Formula & Space group & Method & Magnetization M [Bohr magnetons per atom] \\
\hline
YSr$_2$SbO$_6$ & Fm$\bar{3}$m, No. 225 & r2SCAN+rVV10 & 0.00 \\
Hg$_2$BO$_3$ & C2, No. 5 & r2SCAN+rVV10 & 0.00 \\
Sn$_2$HfO$_4$ & P2$_1$/c, No. 14 & r²SCAN & 0.00 \\
K$_3$LiS$_2$O$_8$ & P$\bar{3}$m1, No. 164 & r²SCAN & 0.00 \\
BiAgP$_2$S$_6$ & P2$_1$, No. 4 & r²SCAN & 0.00 \\
AgYS$_2$ & I4$_1$md, No. 109 & r²SCAN & 0.00 \\
Ga$_2$ZnSe$_4$ & Pmm2, No. 25 & r²SCAN & 0.00 \\
TiCu5 & F-43m & r²SCAN & 0.00 \\
YF3 & Cmcm & r²SCAN & 0.00 \\
BeCrF6 & R-3 & r2SCAN+U & 0.25 \\
AgPdMg & Cmmm, No. 65 & r²SCAN & 0.00 \\
Na$_2$CsBAs$_2$ & I4/mmm, No. 139 & rev-vdW-DF2 & 0.00 \\
RbIBr$_2$ & C2/m, No. 12 & r2SCAN+rVV10 & 0.00 \\
Ni$_2$YbP$_2$ & I4/mmm, No. 139 & r²SCAN & 0.00 \\
AgZnPO4 & P21/c & r²SCAN & 0.00 \\
Mg$_2$GeO$_4$ & Pnma, No. 62 & r2SCAN+rVV10 & 0.00 \\
rock-salt ZrB & Fm-3m & r²SCAN & 0.00 \\
Re$_2$Hf & Fd$\bar{3}$m, No. 227 & r²SCAN & 0.00 \\
orthorhombic InCuBaSe3 & Cmcm & r²SCAN & 0.00 \\
Th$_3$GeC & Cmcm, No. 63 & r²SCAN & 0.00 \\
monoclinic Cs2TeSeS & Cm & r²SCAN & 0.00 \\
tetragonal PdO & P4$_2$/mmc, No. 131 & HSE & 0.00 \\
GaCdLi & P6$_3$/mmc, No. 194 & r²SCAN & 0.00 \\
W$_4$LuNa$_5$O$_{16}$ & C2/m, No. 12 & DFT-LDA & 0.00 \\